Cd1 In11 Sc2 Y2 in Cm (far pair) was studied in HISS (remark: doubtful: it includes the strain energy of another functional's geometry), where its interaction energy of the pair (negative for attraction) equals -0.117 eV.
Al5 B20 C2 N23 in P1 (close pair) was studied in r²SCAN (remark: doubtful: the reference from which the result counts may be unsound), where its interaction energy of the pair (negative for attraction) equals -2.137 eV.
Al6 Ga10 P1 S2 Se13 in Pm (close pair) was studied in LDA (remark: doubtful: it includes the strain energy of another functional's geometry), where its interaction energy of the pair (negative for attraction) equals -0.300 eV.
Within GGA-PBEsol, Zn4NiP7 in P1 (close pair) (remark: doubtful: the reference from which the result counts may be unsound) is found to have an interaction energy of the pair (negative for attraction) of -1.964 eV.